DFT results

According to PET-OMAD-S (machine-learned potential), substitutional Bi on the Sn site in CdSnSb2 (R3m) (1 out of 7) has an energy of substitution of 0.50 eV.
At the r²SCAN level, substitutional Ga on the Sn site in tetragonal SnO (1 out of 16) (remark: doubtful: it includes the strain energy of another functional's geometry) shows an energy of substitution of 0.44 eV.
At the LDA level, substitutional Sc on the Y site in alpha-YC2 (1 out of 8) (remark: doubtful: it includes the strain energy of another functional's geometry) shows an energy of substitution of 0.38 eV.
At the r²SCAN level, substitutional Pd on the Ni site in NiRu3Al4 (Im-3m) (1 out of 4) shows an energy of substitution of -0.57 eV.